Relaxed structures from a DFT study of the aqueous cleavage of the Ge-Si bond of GeH2(SiH3)-SiH3 (a cluster model of SiGe) by HF2⁻; 2 further explicit waters

They can include metastable forms and fragments. Learned potentials proposed many of the starting structures.

The reactants' complex (2 F, 1 Ge, 13 H, 2 O and 2 Si atoms, charge -1, singlet), relaxed in B3LYP-D4 in a continuum of water:
20
pbc="F F F"
Si -2.275 1.436 -0.365
Ge -1.582 -0.814 0.046
Si -0.69 -1.067 2.25
F 2.043 -1.159 -2.568
F 1.346 1.012 -2.387
O 2.507 -1.336 0.159
O 1.841 1.42 0.197
H -3.409 1.791 0.527
H -2.71 1.616 -1.776
H -1.155 2.375 -0.093
H -0.542 -1.242 -1.007
H -2.804 -1.75 -0.106
H -0.111 -2.422 2.444
H 0.363 -0.054 2.512
H -1.777 -0.876 3.247
H 1.696 -0.101 -2.501
H 2.368 -1.416 -0.808
H 1.595 1.352 -0.758
H 1.014 1.631 0.656
H 2.281 -0.397 0.331

The products' complex (2 F, 1 Ge, 13 H, 2 O and 2 Si atoms, charge -1, singlet), relaxed in B3LYP-D4 in a continuum of water:
20
pbc="F F F"
Si -0.109 1.206 1.439
Ge 0.65 -1.003 0.966
Si 2.366 1.209 -2.058
F 2.442 -0.798 1.609
F -1.356 -1.268 0.248
O -3.208 -1.457 2.114
O -1.926 -0.19 -2.091
H -0.592 1.85 0.192
H -1.237 1.15 2.405
H 0.965 2.053 2.022
H 1.092 -1.381 -0.457
H 0.336 -2.168 1.917
H 2.345 1.602 -0.629
H 3.192 -0.012 -2.226
H 2.946 2.314 -2.862
H -1.699 -0.586 -1.212
H -3.536 -2.367 2.076
H -2.519 -1.407 1.404
H 0.982 0.941 -2.517
H -1.135 0.31 -2.341
